Calculations on GaAlPAs in Pmm2 with HSE06 yield a theoretical band gap of 1.90 eV.
Calculations on SnTiZrS<sub>6</sub> in R3 (under biaxial strain of +1% in the (0001) plane) with GLLB-SC yield a theoretical band gap of 1.19 eV.
Calculations on CuNiCr<sub>2</sub> in P4/mmm with EV93 yield a theoretical band gap of 0.00 eV.
Calculations on HgSe in R3m with B3LYP (remark: doubtful: the k-mesh, or the interpolation on it, may be too coarse) yield a theoretical band gap of 0.37 eV. In the lab, HgSe (F-43m) shows a band gap of 0.0 eV (zero-gap material).
With DD-PBE0, we obtain for tetragonal SiS<sub>2</sub> in I-42d a theoretical band gap of 4.71 eV.
Calculations on NiPdSi in P4/nmm with HSE06 yield a theoretical band gap of 0.00 eV.
With PBEsol, we obtain for Hf<sub>3</sub>Sr<sub>4</sub>O<sub>10</sub> in I4/mmm (at 5 gigapascals) a theoretical band gap of 3.65 eV.
Calculations on K2PuCl6 in C2/m with HSE12 yield a theoretical band gap of 3.85 eV.
Calculations on In<sub>2</sub>CuSbSe<sub>2</sub> in I-4m2 with HSE06 yield a theoretical band gap of 0.26 eV.
With r2SCAN+D3(BJ), we obtain for Li<sub>3</sub>Ag<sub>5</sub> in P4/mmm (under biaxial strain of +1% in the (110) plane) a theoretical band gap of 0.00 eV.
With HSE06+D3, we obtain for α-KrF<sub>2</sub> (at 4 gigapascals) a theoretical band gap of 5.10 eV.
Calculations on Ba3Mg4Zn2Sb6 in P31m (-0.8% uniaxial strain along [11-20]) with M06-SX yield a theoretical band gap of 1.06 eV.
Calculations on Mo<sub>5</sub>Ti<sub>3</sub> in P4/mmm (under biaxial strain of -2.4% in the (110) plane) with r²SCAN yield a theoretical band gap of 0.00 eV.
Calculations on PbSnPd<sub>4</sub>Sc<sub>4</sub> in P4/mbm with SOGGA11 yield a theoretical band gap of 0.00 eV.
Calculations on InLaS<sub>2</sub> in R-3m (under biaxial strain of -3% in the (0001) plane) with PBEsol yield a theoretical band gap of 1.14 eV.
Calculations on a sheet of ZrSnSe4 (+0.5% biaxial strain in its plane) with r2SCAN+rVV10 yield a theoretical band gap of 0.00 eV.